DFT results

MgNi₂B₂ (space group #139)
functional: HSE06
remark: doubtful: it includes the strain energy of another functional's geometry
formation energy: -0.19 eV per atom

VWIrPt (space group #47)
functional: LDA
formation energy: -0.42 eV per atom

ordered LiGa₀.₅Al₀.₅SeS (space group #5)
functional: r2SCAN
formation energy: -1.23 eV per atom

TiVP (space group #189)
functional: PBEsol
formation energy: -1.09 eV per atom

ordered Mg₀.₂₅Cd₀.₂₅Hg₀.₂₅Zn₀.₂₅Te (space group #6)
functional: PET-MAD-S 1.6 (machine-learned potential)
formation energy: -0.61 eV per atom

InGa₄BP₆ (space group #156)
functional: PBEsol
formation energy: -0.21 eV per atom

Bi₄O₂S₂TeSe (space group #8)
functional: PBEsol
remark: doubtful: it includes the strain energy of another functional's geometry
formation energy: -0.60 eV per atom

YZnNiSn₂ (space group #119)
functional: r2SCAN
formation energy: -0.36 eV per atom

Pd4Se7S (space group P3m1)
functional: PET-OMat-S (machine-learned potential)
remark: doubtful: it includes the strain energy of another functional's geometry
formation energy: -0.27 eV per atom

BaRh3Al2 (space group P6/mmm)
functional: HSE06
remark: doubtful: it includes the strain energy of another functional's geometry
formation energy: -0.88 eV per atom

CoIr₇ (space group #225)
functional: LDA
remark: doubtful
formation energy: 0.03 eV per atom

ordered Ba₀.₅Ca₀.₅Cu₂Si₂N (space group #65)
functional: r2SCAN
formation energy: -0.51 eV per atom

AgCuCl6 (space group R-3)
functional: r2SCAN
formation energy: -0.34 eV per atom

In₂AlN₂P (space group #156)
functional: r2SCAN+SOC
formation energy: -0.33 eV per atom

CaYRh4 (space group F-43m)
functional: LDA
remark: doubtful: it includes the strain energy of another functional's geometry
formation energy: -0.58 eV per atom

BaBiO₃ (space group #146)
functional: r2SCAN+D4
formation energy: -1.95 eV per atom

MoPtNi₂ (space group #25)
functional: BLYP
remark: doubtful: it includes the strain energy of another functional's geometry
formation energy: -0.03 eV per atom

Sn₂PtS₃Se₃ (space group #8)
functional: rVV10
formation energy: -0.40 eV per atom

CdMgSSe (space group Pmn21)
functional: PET-OMat-S (machine-learned potential)
formation energy: -0.97 eV per atom

ordered Cd₀.₂Hg₀.₈S₀.₈Se₀.₂ (space group #160)
functional: PET-MAD-S 1.6 (machine-learned potential)
formation energy: -0.34 eV per atom

Ba3CaIr2Ag2N2 (space group Fmmm)
functional: rev-vdW-DF2
remark: doubtful: it includes the strain energy of another functional's geometry
formation energy: -0.54 eV per atom

Mg₃Y₆Al₂In (space group #71)
functional: r2SCAN
formation energy: -0.37 eV per atom

ordered MoSSe₀.₅Te₀.₅ (space group #156)
functional: RPA@r2SCAN
formation energy: -0.52 eV per atom

CTiV (space group #156), m/n superlattice, m = 3, n = 3
functional: LDA
remark: doubtful: it includes the strain energy of another functional's geometry
formation energy: -0.56 eV per atom